DFT results

Within DFT (r2SCAN), a vacancy of Al next to interstitial H in rhombohedral LaAlO3 (space group R-3c) (charge -2, atom: O with 1 Al at 1.81 Å and 4 La at 2.39 to 2.77 Å, 2.0 Å from the defect) is found to have a net Bader charge on O in the ground state of -1.46 e and a defect-induced change in the Bader charge on oxygen of 0.09 e. Within r²SCAN on r²SCAN+rVV10 geometries, an O atom (in HO2; bonded to O, and to Ga of the surface) of reacted H2O2 (split into HO2 (on Ga) and H (on N)) on pristine GaN(101̄0) (adsorbate coverage of 1.01 per nm²) (remark: other products may be lower) is found to have a net Bader charge of the oxygen atom in the ground state of -0.57 e. Within r²SCAN on r²SCAN+rVV10 geometries, an O atom (in a molecule with no bond to the surface; bonded to C; one of 3 alike) of intact adsorbed tricarbonyl(1,3-cyclohexadiene)ruthenium on hydroxylated α-Al2O3(0001), with 15.3 bridging OH per nm² (coverage 0.73 per nm²) is found to have a net Bader charge of the oxygen atom in the ground state of -1.16 e, an O Bader charge (core-hole state, incl. hole charge) of -0.70 e, a screening electrons gained by the adsorbate with the core hole (Bader count, which overstates charge transfer) of 0.06 and a range of initial-state O 1s core-level shifts among like atoms (max − min) of 0.05 eV. A surface O atom (bonded to 2 Ti, and to Ti of the adsorbate; 1.1 Å below the adsorbate-free surface's top heavy atom) beside the adsorbed product of the step O-H* + Ti(OMe)4 → O-Ti(OMe)3* + MeOH on hydroxylated anatase TiO₂(001) at a terminal OH coverage of 4.7 nm⁻² (adsorbate coverage of 0.78 per nm²) was studied in r²SCAN on r²SCAN+rVV10 geometries (remark: the real surface's full reconstruction is left out; the product may have lower forms), where its net Bader charge of the oxygen atom in the ground state equals -1.17 e and its O Bader charge (core-hole state, incl. hole charge) equals -0.76 e.